{"formula": "Ba₂Pd₆ZnIn", "sg": "R3̄, no. 148", "xc": "r²SCAN", "mean atoms-in-molecules (AIM) charge on Ba [e]": 1.29, "mean atoms-in-molecules (AIM) charge on Pd [e]": -0.54, "mean atoms-in-molecules (AIM) charge on Zn [e]": 0.24, "mean atoms-in-molecules (AIM) charge on In [e]": 0.40}
{"formula": "Ti6CN5", "sg": "C2/m", "xc": "r²SCAN", "remark": "metallic, and in good metals electrons carry most of the heat", "electron thermal conductivity k_e at 300 K (WF law) [W m⁻¹ K⁻¹]": 37, "K/μ": 1.41, "longitudinal sound velocity [km/s]": 10.3, "shear wave velocity [km/s]": 6.20, "average sound speed v_avg [km/s]": 6.85, "Debye characteristic temperature [K]": 960, "minimal lattice thermal conductivity (k_min) [W m⁻¹ K⁻¹]": 2.8}
{"formula": "Ba₆Lu₂Mo₃O₁₈", "sg": "R3̄m, no. 166", "xc": "HSE06", "calculated E_gap [eV]": 3.29}
{"formula": "MgIn₂TiO₆", "sg": "R3, no. 146", "xc": "r²SCAN", "rigidity modulus [GPa]": 76.4, "Young's modulus [GPa]": 198, "Poisson's coefficient ν": 0.30, "density ρ [g/cm³]": 5.80, "B [GPa]": 161, "universal elastic anisotropy index": 0.28}